We ran ωB97M-V//ωB97X-D3(BJ) on the gas-phase dissociation SiH2Me2⁺ → SiHMe2⁺ + H (remark: not checked against measurements) and found that its E_diss at 0 K is 0.59 eV.